First-principles data

Within r2SCAN with HSE06 band edges, a carbon atom occupying a nitrogen lattice site in Ba3NF3 (P21/m) (equilibrated with the crystal's decomposition phases) is found to have a formation energy with Fermi level at valence band top (charge +1) of 3.36 eV, a formation energy with Fermi level at valence band top (charge 0) of 4.32 eV and a formation energy with Fermi level at valence band top (charge -1) of 6.00 eV.
Li on Hg's site in HgZn2Te3 (Cc) (in the growth that favours it most) was studied in r2SCAN+rVV10 with HSE06 band edges, where its formation energy with Fermi level in mid gap equals 0.04 eV.
Within DFT-r2SCAN, the (110) surface plane of Cu3Si (Pm-3m) (outermost layer a half layer of Cu, subsurface CuSi) is found to have a tensile surface stress averaged over directions of 2.1 N/m.
The (101) surface plane of Al2CoFe (I4/mmm) (outermost layer Al, subsurface Co) was studied in DFT-r2SCAN, where its work function equals 4.6 eV.
Within DFT-r2SCAN, a neutral zirconium vacancy in In2Zr4N (I41/amd) (8e (0, 0.25, 0.79), Zr-rich environment) is found to have a formation energy of 1.8 eV.
Within r2SCAN+rVV10, the (010) surface plane of GaK3Te3 (P21/c) (outermost layer KTe, subsurface KTe and K) is found to have a surface energy of 0.3 J/m².
A neutral ruthenium vacancy in RuY3Si3 (C2/m) (Ru-rich limit) was studied in DFT-r2SCAN, where its formation energy equals 2.5 eV.
Within DFT-r2SCAN, a random alloy of LuHoGe2O7 (P41212) is found to have a mean nearest neighbour distances (Lu–O) of 2.29 Å and a mean nearest neighbour distances (Ho–O) of 2.32 Å.
The (100) surface plane of Mo2As3 (C2/m) (outermost layer As, subsurface As and As) was studied in DFT-r2SCAN, where its outer atoms move out from slab middle (As) equals 0.12 Å.
SnTl2IBrCl2 (I4mm) was studied in r2SCAN+rVV10, where its formation energy equals -0.9 eV per atom.
The (001) surface of Ba3Ag4Bi4 (Immm) (ending in half a plane of Ba over BaBi2) was studied in r2SCAN+rVV10, where its work function equals 2.1 eV.
Within DFT-r2SCAN, the (110) surface plane of TiBi3O7 (C2221) (outermost layer O, subsurface O and O) is found to have a work function of 5.2 eV.
Within DFT-HSE06, the (10-1) surface of C8H11NO7 (P-1) (ending in H2O over H2C2O, from the bulk band edges) is found to have an ionization potential of 5.9 eV.
The (001) surface of YSc2Zn (Immm) (ending in Sc over Sc and, on the other side, ending in YZn over Sc) was studied in DFT-r2SCAN, where its mean surface energy equals 1.23 J/m² and its mean tensile surface stress averaged over directions equals 0.5 N/m.
VTiO3 (R3c) was studied in r2SCAN+U, where its formation energy equals -2.9 eV per atom.
The (010) surface plane of Cr3GeC (Cmcm) (outermost layer Ge, subsurface 2 Cr) was studied in DFT-r2SCAN, where its moment within spheres of topmost atoms (Cr) equals 2.10 μB.
The (0001) surface of Sn3As2Se6 (P-3) (ending in Sn over 3 Se) was studied in r2SCAN+rVV10, where its work function equals 4.0 eV.
Within r2SCAN+U, the (010) surface plane of VO2 (Pca21) (outermost layer O, subsurface V, O and O) is found to have a moment within spheres of topmost atoms (V) of 0.76 μB.
CuAg2PS4 (I-4) was studied in DFT-r2SCAN, where its nearest neighbours (P–S) equals 2.07 Å, its nearest neighbours (Cu–S) equals 2.28 Å and its nearest neighbours (Ag–S) equals 2.53 Å.
Within r2SCAN with HSE06 band edges, S on O's site in cubic Y2O3 (Ia-3) (in the growth that favours it most) (remark: further charges may be stable) is found to have a formation energy with Fermi level in mid gap of 2.15 eV.
Within DFT-r2SCAN, the (10-1) surface plane of ZnAgNiLa2 (P21/m) (outermost layer La, subsurface Ag) is found to have a surface energy of 0.7 J/m².
Within DFT-r2SCAN, a self-trapped hole (STH) in NaBH4 (P42/nmc) is found to have a trapping energy of 1.46 eV, a level above valence band of 3.78 eV, a distortion energy of 2.32 eV and a hopping barrier of 0.11 eV.
A fluorine atom occupying a sulfur lattice site in ordered CuGaSe0.5S1.5 (C2) (Wyckoff 4c, x = 0.25, y = 0.24, z = 0.25, in the chemical potential limit that most favors the defect) was studied in r2SCAN with HSE06 band edges, where its formation energy with Fermi level at valence band top (charge +1) equals 0.61 eV, its formation energy with Fermi level at valence band top (charge -1) equals 3.15 eV, its formation energy with Fermi level at valence band top (charge -2) equals 5.68 eV and its formation energy with Fermi level at valence band top (charge -3) equals 7.93 eV.
The (110) surface plane of ordered ZnTe0.75Se0.25 (P-43m) (outermost layer Zn2TeSe, subsurface Zn2Te2, from the bulk band edges) was studied in DFT-HSE06, where its ionization potential equals 5.7 eV.
Within RPA+ on HSE06's orbitals, Cr migration by the interstitial mechanism in AlN (wurtzite, charge +3, unpaired electrons: 3) (remark: this method missed its lab check) is found to have a migration barrier (within the (0 0 1) plane) of 2.52 eV.
Within r2SCAN+rVV10 with HSE06 band edges, an indium atom occupying a cadmium lattice site in zinc blende CdSe is found to have a transition level above valence band (+1/0) of 1.51 eV and a transition level below conduction band (+1/0) of 0.01 eV.
A lanthanum atom occupying a mercury lattice site in ordered Mg0.25Hg0.75Te (P-43m) (under the most favorable growth conditions for the defect) was studied in r2SCAN+rVV10 with HSE06 band edges, where its formation energy with Fermi level at valence band top (charge +1) equals 0.79 eV and its formation energy with Fermi level at valence band top (charge 0) equals 1.55 eV.
The (10-1) surface plane of BaP2 (P21/c) (outermost layer Ba, subsurface P, from the bulk band edges) was studied in DFT-HSE06, where its ionization potential equals 4.0 eV.
A thulium atom occupying a calcium lattice site in Ca5Si2N6 (C2/m) (4i site, fractional coordinates 0.09, 0, 0.71, growth regime where this defect forms most readily) was studied in r2SCAN with HSE06 band edges (remark: further charges may be stable), where its formation energy with Fermi level in mid gap equals 0.36 eV.
Within DFT-r2SCAN, the (110) surface of Pd2MnSn (Fm-3m) (ending in Pd2MnSn over Pd2MnSn) is found to have a surface energy of 1.1 J/m².
A neutral oxygen vacancy in ScBiO3 (Pnma) (8d (0.01, 0.65, 0.47), O-rich chemical potentials) was studied in DFT-r2SCAN, where its formation energy equals 4.6 eV.
The (20-1) surface plane of α-Ga4GeO8 (C2/m) (outermost layer O, subsurface Ga, from the bulk band edges) was studied in DFT-r2SCAN, where its electron affinity equals 6.1 eV.